| Crystal | Symmetry | System | Method | Remark | Result |
|---|---|---|---|---|---|
| orthorhombic ScZr₂Au₃Al₃ intermetallic | Amm2 | +1% biaxial strain in the (001) plane | rSCAN | - | near-Fermi-level density of states (DOS, window half-width ≈ 0.2 eV) 0.396 states/eV per atom |
| orthorhombic Cu₅AuSn₂ intermetallic | Amm2 | -2.25% biaxial strain in the (001) plane | r²SCAN | - | atomic volume 15 Å³ per atom |
| tetragonal Au₇Cu intermetallic | I4/mmm | - | SevenNet-l3i5 (machine-learned potential) | - | formation energy 0.0 eV atom⁻¹ |
| hexagonal Nb₂NiAl₃ intermetallic | P6₃/mmc | +1.2% biaxial strain in the (10-10) plane | AM05 | - | near-Fermi-level density of states (DOS, window half-width ≈ 0.4 eV) 0.525 states/eV per atom |
| monoclinic HfZrCoSi₂ (hafnium zirconium cobalt silicide) | C2/m | - | r²SCAN | - | formation energy -0.9 eV atom⁻¹ |
| tetragonal Hf₂Co₂Cu intermetallic | P4/mbm | - | PET-OMat-S (machine-learned potential) | - | formation energy -0.3 eV atom⁻¹ |
| K2NiF4-type rubidium tetrafluoromanganate(II) | - | - | r²SCAN | doubtful: two programs disagree under PBEsol | Voigt-Reuss-Hill Poisson ratio ν_VRH 0.318; transverse wave speed cT in a polycrystalline solid 2.166 km s⁻¹; elastic Debye temperature θD 277.2 K |
| CoN | P63mc | - | WC | - | near-Fermi-level density of states (DOS, window half-width ≈ 0.2 eV) 0.666 states/eV per atom; mean carrier speed at the Fermi energy 4.319 10⁵ m/s |
| hexagonal BaAuBi intermetallic | P6₃/mmc | - | revM06 | - | theoretical Eg 0.9 eV |
| Mg4Ag3 | I4/mmm | - | GGA-PBEsol | - | near-Fermi-level density of states (DOS, window half-width ≈ 0.2 eV) 0.274 states/eV per atom |
| orthorhombic W₃VSi₈ (tungsten vanadium silicide) | Cmmm | - | r²SCAN | - | near-Fermi-level density of states (DOS, window half-width ≈ 0.4 eV) 0.229 states/eV per atom |
| rhombohedral PtN₂O₂ | R-3m | -1.2% uniaxial strain along [1-100] | rev-vdW-DF2 | - | strong-absorption onset (α = 10 μm⁻¹) 2.212 eV; optical reflectance for 589 nm light 27.34 %; index of refraction at 589 nm 3.183; optical constant k at λ = 589 nm 0.160; index of refraction at 193 nm 1.480; optical constant k at λ = 193 nm 0.990 |
| InBNSb | P3m1 | - | HSE06 | doubtful: it includes the strain energy of another functional's geometry | formation energy 0.4 eV atom⁻¹ |
| Pb6SSe3Te2 | P3m1 | - | r²SCAN | - | formation energy -0.6 eV atom⁻¹ |
| tetragonal CrFePt₆ intermetallic | P4/mmm | +1.6% biaxial strain in the (110) plane, other dimensions held | v2-sregTM | - | magnetization M 1.0 μB per atom |
| orthorhombic LiCuAg₃Zn₄ intermetallic | Imm2 | +1% biaxial strain in the (010) plane | PET-OMat-S (machine-learned potential) | - | atomic volume 15 Å³ per atom |